Compound & Space group & Method & Remark & Contribution of closed hole sheets to the total Fermi surface area [%] & Contribution of open sheets to the total Fermi surface area [%] \\
\hline
B2 ScAg & Pm-3m & DFT-r2SCAN & not checked against measurements & 52 & 48 \\